Calculated properties

VTaB4 [P6/mmm], (11-20) facet, t_film = 6.1 Å
functional: DFT (r2SCAN)
vacuum work function: 5.0 eV

In2Rh4LaCa [P-6m2], (11-20) facet, t_film = 9.1 Å
functional: DFT (r2SCAN)
vacuum work function: 3.4 eV

NbS2 [R-3m], sheet, layer number N = 1
functional: DFT (LDA)
vacuum work function: 5.6 eV

InCaF6 [Fm-3m], (001) facet, t_film = 17.2 Å
functional: r²SCAN+D3(BJ)
vacuum work function: 10.1 eV